First-principles data

Within MS2, SrPbTi2O6 (P4mm, tetragonal) is found to have a calculated widest gap near the Fermi level of 1.917 eV and a calculated gap between filled and empty levels of 1.917 eV. Experimentally, Pb0.5Sr0.5TiO3 (alloy) has an optical gap of 3.55 eV (film).